First-principles data

[r²SCAN] amorphous Ga-Zn oxide (Ga:Zn = 1:1), Ga atom (bonded to 4 O at 1.83 to 1.92 Å), defect-free, quenched sample 4 (remark: such values missed their lab check; a learned potential made the glass): quadrupole coupling C_Q of ⁷¹Ga = 13.2 MHz, field-gradient asymmetry η = 0.85
[r²SCAN] Ga-Zn-O in the amorphous phase (Ga:Zn at. ratio 5:1), Ga atom (bonded to 5 O at 1.86 to 2.10 Å), no defects, quench #4 (remark: such values missed their lab check; a learned potential made the glass; the sign means little, as η is near 1): quadrupole coupling C_Q of ⁷¹Ga = -8.4 MHz, field-gradient asymmetry η = 0.92
[HSE06 on r2SCAN geometries] amorphous In-Ga oxide (In:Ga = 1:2), Ga atom (bonded to 5 O; 3.91 Å from the defect) at an O vacancy holding one H (charge -1; as H on metal; the missing O was bonded to 1 In and 3 Ga; nearest metals Ga at 1.7 Å, Ga at 1.9 Å, Ga at 2.2 Å, In at 2.5 Å and Ga at 3.4 Å) (remark: such values missed their lab check; a learned potential made the glass; it may ionize in a larger cell; metals trap two of the electrons, and in HSE06 such forms are almost never as stable as charge +1): quadrupole coupling C_Q of ⁷¹Ga = 15.9 MHz
[r²SCAN] In-Ga-O in the amorphous phase (In:Ga at. ratio 1:5), Ga atom (bonded to 4 O; 3.60 Å from the defect) at an O vacancy holding one H (charge +1; as H on metal; the missing O was bonded to 1 In and 2 Ga; nearest metals Ga at 1.7 Å, In at 2.2 Å, Ga at 2.8 Å, Ga at 3.0 Å and Ga at 3.3 Å) (remark: such values missed their lab check; a learned potential made the glass; includes a lasting rearrangement of the glass): quadrupole coupling C_Q of ⁷¹Ga = -21.9 MHz, field-gradient asymmetry η = 0.81